Formula, Symmetry, System, Functional, Result
LaAuSe2 (lanthanum gold selenide), "C2/m, monoclinic", "(001) biaxial strain, ε = -2%", optB86b-vdW, "energy relative to the unstrained cell 3.918 meV/atom; mean in-plane stress, positive in tension -1.033 GPa"
intermetallic Y2NiZn, "P4/mmm, tetragonal", -, DFT (r2SCAN), "density of states within about 0.2 eV of the Fermi level 0.614 states/eV per atom; Drude plasma energy (mean over directions) 4.444 eV; Drude plasma energy (in the basal plane) 4.656 eV; Drude plasma energy (along c) 3.988 eV; resistivity times mean free path, ρλ (mean over directions) 13.43 10⁻¹⁶ Ω m²; resistivity times mean free path, ρλ (in the basal plane) 12.27 10⁻¹⁶ Ω m²"